Calculated properties

compound; space group; case; method; remark; result
intermetallic Pt4PdZn5; P4/mmm, no. 123; (110) face, 8.0 Å thick; MS0; -; calculated E_gap 0.00 eV
ordered ZnS0.25Te0.75; Amm2, no. 38; substitutional Sb impurity at the Te site (site 1 of 2), 1 out of 12; DFT-LDA; doubtful: it includes the strain energy of another functional's geometry; ΔE_sub 1.35 eV
RbCu2Br3; Cmcm; neutral Cu interstitial, 24-atom cell; r²SCAN; -; "total magnetization of the cell 0.994 μB; largest local magnetic moment (spin contribution) 0.194 μB"
calcium zinc gallium silicide CaZn2GaSi; I-4m2, no. 119; -; GGA-PBEsol; -; volume per atom 17.9 Å3/atom